Computed values

compound & symmetry & system & method & remark & Arrhenius activation energy of the Ru net-transport diffusion coefficient (not the tracer one) at 300 °C [eV] & log₁₀ of the Ru diffusivity for net mass transport (not the tracer diffusivity) in cm²/s at 100 °C & log₁₀ of the Ru diffusivity for net mass transport (not the tracer diffusivity) in cm²/s at 300 °C & log₁₀ of the Ru diffusivity for net mass transport (not the tracer diffusivity) in cm²/s at 400 °C & diffusion prefactor D$_{0}$ for net transport of ruthenium, not tracer [cm²/s] & activation volume ΔV* of the net-transport diffusion coefficient of Ru (not the tracer coefficient) [atomic volumes] \\
\hline
Ru-Al compound RuAl & Pm$\bar{3}$m, #221 & 0.2 at.% excess Al & r²SCAN + transition-state theory with r²SCAN vibrations & this method missed its lab check on diffusion in compounds; uses lower magnetic states in which it wasn't relaxed; a lower path may exist & 3.12 & -45.2 & -30.5 & -26.4 & 0.0008 & 1.01 \\